DFT results

Crystal & Space group & Case & Theory & Mean outward relaxation of the nearest neighbours around the defect [Å] & Maximum atomic displacement in the host lattice [Å] \\
\hline
Ga$_2$PtRh$_3$ & P2/m & neutral gallium-on-platinum antisite defect (Ga$_\text{Pt}$), cell size N$_{atoms}$ = 24 & DFT (r2SCAN) & -0.015 & 0.084 \\
ordered Ge$_{0.5}$Si$_{4.5}$C & Pmm2 & neutral vacancy on the silicon sublattice (V$_\text{Si}$) (site 6 of 9), cell size N$_{atoms}$ = 48 & DFT (r2SCAN) & -0.299 & 0.396 \\
GaIn$_2$As$_3$ & Pm & neutral vacancy on the indium sublattice (V$_\text{In}$) (site 2 of 4), cell size N$_{atoms}$ = 24 & DFT (r2SCAN) & -0.168 & 0.364 \\
TaNbMoP3 & Amm2 & neutral Ta-on-Mo antisite, 30-atom cell & DFT (r2SCAN) & 0.024 & 0.025 \\